Computed values

| formula | case | theory | remark | log10 θ$_{mol}$,eq (fractional, non-reactive) at 250 °C |
|---|---|---|---|---|
| methylated amorphous SiO2 (a model of SiOCH), with 2.8 Si-CH3 and 1.4 OH per nm² | MoF6 adsorbed, 1.45 nm² cell, gas at 10 Pa | transition-state theory on rev-vdW-DF2//r2SCAN+rVV10 | not checked against measurements; one patch of a glass that a learned potential made; the slab may have a lower form | -8.6 |